DFT results

crystal & space group & system & functional & result \\
\hline
intermetallic Ba$_3$CuIn & No. 12 & neutral vacant Cu site, calculated in a cell of 30 atoms & r2SCAN meta-GGA & density of states within about 0.4 eV of the Fermi level 1.000 states/eV per atom \\
potassium vanadium antimonide & No. 191 & Sb-site Si (3-fold site), substituted fraction x = 1/15 & r2SCAN meta-GGA & density of states within about 0.4 eV of the Fermi level 0.522 states/eV per atom \\
intermetallic Co$_4$PdNi & No. 187 & - & MVS & density of states within about 0.4 eV of the Fermi level 0.807 states/eV per atom; spin polarisation near the Fermi level -66.93 %; largest spin moment on one atom 1.917 μB \\
vanadium silver telluride (V$_4$AgTe$_8$) & No. 119 & - & r2SCAN meta-GGA & density of states within about 0.4 eV of the Fermi level 0.485 states/eV per atom; spin polarisation near the Fermi level 35.50 %; largest spin moment on one atom 1.935 μB \\
intermetallic Ti$_3$Ir$_2$Ga$_3$ & No. 189 & neutral Ti-on-Ga antisite defect, calculated in a cell of 24 atoms & TASK & density of states within about 0.4 eV of the Fermi level 0.534 states/eV per atom \\
intermetallic Pt$_7$Al & No. 225 & neutral vacant Pt site (next to 12 Pt), calculated in a cell of 32 atoms & SOGGA & density of states within about 0.4 eV of the Fermi level 1.026 states/eV per atom \\
intermetallic Ni$_2$CuSn & No. 47 & - & MS1 & density of states within about 0.4 eV of the Fermi level 0.571 states/eV per atom \\
La3Co2Sn7 & P2/m & neutral O interstitial, 24-atom cell & r2SCAN+rVV10 & density of states within about 0.4 eV of the Fermi level 0.560 states/eV per atom \\
C15 ZrCo2 & Fd-3m & Hf substituting for Zr, 1 in 8 & HISS & density of states within about 0.4 eV of the Fermi level 0.701 states/eV per atom \\
Hf$_2$Se$_3$Te & No. 12 & neutral vacant Se site (site 1 of 3), calculated in a cell of 24 atoms & DFT (PBEsol) & density of states within about 0.4 eV of the Fermi level 0.363 states/eV per atom \\
intermetallic Zr$_6$RuBi$_2$ & No. 157 & Zr-site Na (14-fold site), substituted fraction x = 1/18 & HSE06 hybrid DFT & density of states within about 0.4 eV of the Fermi level 0.569 states/eV per atom \\
lanthanum tin phosphide (La$_8$Sn$_5$P) & No. 82 & Sn-site Sb (site 1 of 2), substituted fraction x = 1/10 & HSE06 hybrid DFT & density of states within about 0.4 eV of the Fermi level 0.592 states/eV per atom \\